{"compound": "amorphous SiO2 with 4.1 OH per nm²", "system": "tetrakis(dimethylamido)hafnium adsorbed on a full inhibitor layer of trimethoxy(propyl)silane (bound by Si(nPr)(OMe)3 + H* → SiC5H13O2* + CH4O; 2.8 per nm²), 1.45 nm² cell", "method": "transition-state theory on ωB97M-V//r2SCAN+rVV10", "remark": "not checked against measurements; one patch of a glass that a learned potential made; the slab has a lower form; with estimated vibrations", "common logarithm of k_des in s⁻¹ for the molecularly adsorbed species leaving intact at 150 °C": 11.3, "common logarithm of k_des in s⁻¹ for the molecularly adsorbed species leaving intact at 250 °C": 12.8}